Calculated properties

Q: What does r2SCAN+D4 give for rock-salt LaS (Fm-3m) (at 3 GPa)?
A: The density of states within about 0.2 eV of the Fermi level is 0.524 states/eV per atom and the mean Fermi velocity is 7.545 10⁵ m/s.

Q: What does PBEsol give for LiAg2Sn (P42/mmc)?
A: The bulk modulus is 69 GPa.